{"formula": "Pd2Sn3", "sg": "P63/mmc", "xc": "rMS-RPBEl", "average DOS within approximately ±0.2 eV of the Fermi level [states/eV per atom]": 0.321}
{"formula": "Au5FCl4", "sg": "I4/mmm", "xc": "r2SCAN", "electron band mass [mₑ]": 0.44}